At the DFT-HSE06 level, a (100) slab of tetragonal N5 Sc4 Y1 [I4/m] (thickness t = 10.8 Å) shows an electron affinity χ of 2.68 eV.
According to HISS, the (100) surface of TaMo6 [I4/mmm] (4.7 Å film) has an electron work function of 3.58 eV.
At the SOGGA level, tetragonal Ag1 Cl4 Cu2 Li1 [I-4] shows a hole eff. mass (directional harmonic avg.) of 1.718 m_e, a median energy of optical excitations of 7.843 eV and a mixing energy relative to LiAg3Cl4 and LiCu3Cl4 in the I-42m structure of 2.878 meV/atom.
According to DFT-PBEsol, Rh5Si3 [Pbam] has a formation enthalpy of -0.81 eV per atom.
At the SG4 level, rhombohedral Al2 C5 Si2 Zr2 [R-3m] (remark: doubtful: it includes the strain energy of another functional's geometry) shows a formation enthalpy of -0.34 eV per atom.
According to r2SCAN+D3(BJ), orthorhombic Mo1 Se4 Ta1 [Pmma] has an a of 12.90 angstrom, a b-axis lattice constant of 3.377 angstrom, a c-axis lattice parameter of 5.858 angstrom, a density ρ of 7.714 g cm⁻³, a ⟨dNN⟩ of 2.551 angstrom and a mean interlayer d-spacing of 6.449 angstrom.
At the r2SCAN+D3(BJ)+SOC level, the neutral point defect Mo_Ag in tetragonal Ag2 Mo5 [I4/mmm] (35-atom supercell, Ag-rich conditions) (remark: doubtful: it includes the strain energy of another functional's geometry) shows a ΔEf of -1.15 eV.
According to r2SCAN+SOC, tetragonal In1 Ti1 Zr2 [P4/mmm] has a density of states within about 0.4 eV of the Fermi energy of 1.047 states/eV per atom.
At the BEEF-vdW level, the (110) surface of CoNiZnGe [F-43m] (4.0 Å film) (remark: doubtful) shows an electron work function of 4.77 eV.
At the vdW-DF2 level, monoclinic Ag3 Cu3 Pt2 [C2/m] shows a density of states within about 0.4 eV of the Fermi energy of 0.333 states/eV per atom.
At the DFT-r2SCAN level, the point defect Au_W in monoclinic As2 W1 [C2/m] (site fraction 1/12) shows a substitution energy of 1.90 eV.
According to HISS, a neutral Ga vacancy (10-fold site) in BaCo2Ga9 [P6/mmm] (24-atom cell) has a density of states within about 0.4 eV of the Fermi energy of 0.232 states/eV per atom.
According to HSE06+D3(BJ), the point defect Sb_P in tetragonal H4 I1 P1 [P4/nmm] (site fraction 1/8) (remark: doubtful: it includes the strain energy of another functional's geometry) has a substitution energy of 1.99 eV.
At the DFT-HSE06 level, a (110) slab of orthorhombic Ag1 Ba1 S2 Sc1 Se1 [Cmcm] (thickness t = 3.8 Å) shows an electron affinity χ of 2.93 eV.
At the DFT-r2SCAN level, the neutral point defect Y_Ir in cubic Ir4 Sr1 Y1 [F-43m] (24-atom cell, μi = μi(pure element)) shows a ΔEf of 1.35 eV.
At the WC level, a (001) film of Pb8Te (about 10 Å thick, with Sn for the outermost Pb) shows an electron work function of 4.18 eV.